Computed values

- TaNb6In [Pm-3]: SevenNet-0 (machine-learned potential) average volume per atom 19.2 Å^3/atom
- TaPt2 [Cmcm], -0.75% strain applied along the [100] axis: PBEsol longest Pt–neighbour distance in the first coordination sphere 3.368 Å, avg. transverse strain ε_T 0.450 %
- CsKRb2Mg4P4 [I4mm], under biaxial strain of +2% in the (100) plane, other dimensions fixed: HSE06 calculated bandgap 2.06 eV
- ScRhPt2 [P4/mmm], -1% strain applied along the [100] axis: HSE06 density of states within about 0.2 eV of the Fermi energy 0.593 states/eV per atom, mean Fermi velocity ⟨v_F⟩ 5.688 10⁵ m/s, strain energy 1.124 meV per atom, uniaxial tensile stress (negative in compression) -2.279 GPa